Calculated properties

At the r2SCAN meta-GGA level, WHfNa$_2$O$_6$ [R$\bar{3}$] shows an E_above_hull of 34 meV/atom, a cohesive energy E$_c$ of 6.10 eV atom⁻¹, a density of 7.00 g cm⁻³ and a heat of formation with spin-orbit effects included of -2.737 eV atom⁻¹.